We ran the study of a defect (r2SCAN, against HSE06's band edges) on Ag on the In site in In₃GaP₄ (space group P4̄3m) and found that its defect formation enthalpy at mid-gap EF under the growth conditions most favourable to the defect is 1.66 eV.